Calculated properties

## low-cristobalite SiO2(101) (single-silanol coverage: 4.9 nm⁻²), band of the Hf-Cl stretch of Cl bonded to Hf (mixed with the bend of OH bonded to C and Hf; one mode per cell) at the reacting site after the step O-HfCl3* + glycol → O-HfCl2(OCH2CH2OH)* + HCl (earlier: HfCl4 binds at O-H and loses Cl as HCl), computational cell 1.6 nm² in area
rev-vdW-DF2 results
remark: such values missed their lab check in r2SCAN+rVV10; the product may have lower forms; less sure, as it couples to atoms that were held
harmonic vibrational wavenumber ν̃: 348 cm^-1